Calculated properties

GGA-PBEsol run on MnFeCo2 (space group P2/m), -1.2% biaxial strain in the (010) plane finished: net magnetization = 1.98 Bohr magnetons per atom
GGA-PBEsol run on titanium niobium germanide (TiNbGe2) (space group Amm2, orthorhombic), under biaxial strain of -0.75% in the (100) plane finished: DOS at EF = 0.428 states/eV per atom, mean magnitude of the group velocity on the Fermi surface = 5.923 10⁵ m/s, strain energy = 1.447 meV/atom, ⟨σ∥⟩ (tension positive) = -1.831 GPa
GGA-PBE run on potassium indium selenide (KInSe2) (space group I-42d, tetragonal), under biaxial strain of -1% in the (001) plane finished: effective mass of electrons = 0.29 m_0
GGA-PBEsol run on OsFe2Pt intermetallic (space group P4/mmm, tetragonal) finished: theoretical bandgap = 0.00 eV
GGA-PBEsol run on Co2IrAl intermetallic (space group Immm, orthorhombic) finished: cell volume per atom = 12.1 A^3/atom
GGA-PBEsol run on MAX-phase Mo2GaC, under biaxial strain of +0.75% in the (0001) plane finished: DOS within ~0.2 eV of EF = 0.564 states/eV per atom, strain energy = 0.701 meV/atom, ⟨σ∥⟩ (tension positive) = 1.446 GPa
WC run on In1 Sb1 Se1 Te2, two-dimensional structure, +6% in-plane biaxial strain (remark: doubtful) finished: electron affinity χ = 5.21 eV
r2SCAN+D3(BJ) run on Ge1 Hg2 O5 Sn1 (space group P3m1, trigonal) finished: cell volume per atom = 14.5 A^3/atom
SevenNet-l3i5 (machine-learned potential) run on TaW5 intermetallic (space group Cmmm, orthorhombic) finished: cell volume per atom = 16.4 A^3/atom
GGA-PBEsol run on NaPt3Al intermetallic (space group P6/mmm, hexagonal) (remark: doubtful: it includes the strain energy of another functional's geometry) finished: formation energy from the elements = -0.50 eV per atom
rev-vdW-DF2 run on Se2 Ta1 Te2 W1 (space group P-6m2, hexagonal) finished: cell parameter a = 3.493 Å, lattice constant c = 13.50 Å, mass density = 9.059 g/cm3, avg. NN distance rNN = 2.675 Å, minimum distance from Se to its nearest neighbors = 2.614 Å, longest Se bond length in the first coordination shell = 2.614 Å
GGA-PBE run on potassium lanthanum hafnium oxide (KLaHf2O6) (space group P4/mmm, tetragonal) (remark: doubtful) finished: effective mass of electrons = 1.25 m_0
r2SCAN meta-GGA run on O6 Pb1 Sn1 Sr1 Zr1 (space group Pm, monoclinic), lattice fixed to that of SrPbZrTiO6 finished: theoretical minimum direct energy gap = 3.905 eV
SevenNet-0 (machine-learned potential) run on CoAgCu6 (space group P4/mmm), -2% biaxial strain in the (001) plane finished: strain energy = 3.468 meV/atom, ⟨σ∥⟩ (tension positive) = -2.345 GPa
GGA-PBE run on ordered W0.5Mo0.5Te2, two-dimensional structure, uniaxial ε = +3% along the shortest lattice translation finished: σ2D (uniaxial, tensile positive) = 2.142 N/m
HSE06@PBE run on Ge1 Sb2 Se2 Te2, two-dimensional structure, uniaxial ε = +0.75% along the shortest lattice translation (remark: doubtful) finished: E_vac − E_VBM = 6.17 eV
revPBE run on cadmium telluride (CdTe), +0.5% [111] uniaxial strain finished: theoretical minimum direct energy gap = 0.848 eV; vs experimental value: unstrained CdTe (F-43m): band gap = 1.4 eV (298 K, direct)
GGA-PBE run on 2H Cu3Al martensite, under biaxial strain of -0.5% in the (010) plane finished: cell parameter a = 4.219 Å, lattice parameter b = 5.232 Å, lattice constant c = 4.521 Å, mass density = 7.242 g/cm3, avg. NN distance rNN = 2.590 Å, minimum distance from Al to its nearest neighbors = 2.594 Å
MACE-MPA-0+D3(BJ) (machine-learned potential) run on Cu4In3ScO8 (space group C2/m) finished: cell volume per atom = 13.7 A^3/atom
DFT-LDA run on ordered AlAs0.5Sb0.5 (space group R3m, rhombohedral), under biaxial strain of +1.5% in the (0001) plane finished: softest optical mode frequency at q = 0 (negative if unstable) = 57.31 cm⁻¹
rev-vdW-DF2 run on Ga2BiCl (space group P-6m2), on the lattice of Ga2SbCl finished: theoretical bandgap = 0.00 eV
r2SCAN meta-GGA run on ordered Hf0.75Zr0.25N (space group C2/m, monoclinic), +3% [010] uniaxial strain finished: longest N bond length in the first coordination shell = 2.328 Å, average lateral strain = -0.826 %
r2SCAN meta-GGA run on hafnium niobium nitride (HfNb3N4) (space group Pm-3m, cubic) finished: DOS within ~0.2 eV of EF = 0.416 states/eV per atom
MS2 run on Ruddlesden-Popper Sr2ZrO4 (space group I4/mmm, tetragonal), at p = 8 GPa (remark: doubtful) finished: effective mass of electrons = 0.50 m_0